Simulation summary

compound, space group, system, functional, remark, result
O vacancy near the interface of orthorhombic Hf0.5Zr0.5O2(100) on amorphous Al2O3, -, "5.1 Å into the amorphous Al2O3 from interface 1, at a site bonded to 3 Al", r²SCAN, one site in one model; a metastable level in HSE06; a nearby site is lower; a lower state of another sort isn't counted; a lower structure may be missing; the same calculation in HSE06 missed its lab check, "trap energy above the o-Hf0.5Zr0.5O2 valence band maximum, +2/+1 transition 3.86 eV"
"hydroxylated α-cristobalite SiO2(101) (single silanols, 4.9 OH/nm²)", -, "reaction O-ZnCl* + H2O → O-Zn(OH)* + HCl (co-reactant's ligand exchange; following O-H* + ZnCl2 → O-ZnCl* + HCl; the grafted Zn is bonded to one O and one OH of the surface), 1.63 nm² cell", HSE06-D3(BJ)//r2SCAN+rVV10 with a ωB97M-V cluster correction, not checked against measurements, "reactant adsorption energy (negative if bound) -1.01 eV; reaction energy from separated reactants to separated products 0.92 eV; net energy change for adsorption plus surface reaction, starting from separated reactants and excluding product desorption 0.54 eV; ΔE for desorption of the volatile product 0.38 eV"
freestanding (210)-oriented antipolar Pbca HfO2 thin film with a thickness of 8 cation layers, -, "indexed on a 10.0 × 5.2 × 5.0 Å cell, with 3 H2O taken up on each face per 73 Å² cell", PBEsol on r2SCAN+rVV10 geometries, not checked against measurements, E_rel w.r.t. monoclinic P21/c bulk and H2O(g) at 0 K 177.2 meV per cation; parent-crystal ΔE vs. bulk monoclinic (P21/c) 42.3 meV per cation
reaction Ru(cod)(CO)3* → Ru(cod)(CO)2* + CO* on Ru(0001) precovered with 10.1 H per nm², -, "1.59 nm² cell, cod: 1,5-cyclooctadiene", r2SCAN+rVV10//rev-vdW-DF2, the same calculation in rev-vdW-DF2 missed its lab check on clean surfaces' barriers; the search may have missed a lower arrangement of the layer; the clean surface's value is doubtful, "transition-state energy relative to that on the clean surface, both referenced to the gas phase 0.72 eV"
monoclinic zirconium dioxide, "P2_1/c, No. 14", "cobalt-on-zirconium substitution (Co(Zr)), charge -1, spin 2, about C1 symmetry", HSE06, -, net spin magnetization summed over all Co sites 3.20 electrons; net spin magnetization summed over all O sites 0.78 electrons; net spin magnetization summed over all Zr sites 0.02 electrons
alpha-aluminum oxide, -, "zirconium-zinc pair (Zr(Al)–Zn(Al)), charge -1, spin 1/2, about C1 symmetry, nucleus: Zr with 6 O at 1.96 to 2.23 Å, part of the defect and with the most spin", r2SCAN on HSE06 geometries, "hardly checked against measurements for such a metal; much of the isotropic part may be the PAW potential's error; the isotropic part is numerically unsure by about 3 MHz; the orbital term is left out, and may be large; the isotropic part lacks core polarization; in a test radical the isotropic part was over 25% off the all-electron value", isotropic hyperfine parameter a for zirconium-91 146 MHz
wurtzite aluminum nitride, -, "gallium-calcium pair (Ga(Al)–Ca(Al)), charge 0, spin 1/2, about C1 symmetry, nucleus: Ga with 4 N at 1.91 to 1.95 Å, part of the defect, 1.95 Å from the atom with the most spin", HSE06, the isotropic part lacks core polarization, gallium-69 contact hyperfine constant -96.4 MHz; ⁶⁹Ga anisotropic hyperfine parameter b (A∥ = a + 2b) 1.49 MHz
parallel bilayer of CdI2-type ZnBr2 on ZrSe2 sliding from AbC AbC to AbC BcA stacking, -, "sites lettered from the bottom, anions in capitals, strained to a common lattice", rev-vdW-DF2, not checked against measurements; sensitive to the choice of valence shells, interlayer binding energy in AbC AbC stacking 16.31 meV/Å²; energy barrier for sliding out of AbC AbC stacking 20.37 meV per unit cell; ΔEb/A for sliding out of AbC AbC stacking 1.665 meV/Å²; ΔE_slide out of AbC BcA stacking 6.78 meV per unit cell; interlayer shear strength τs out of AbC AbC stacking 333 MPa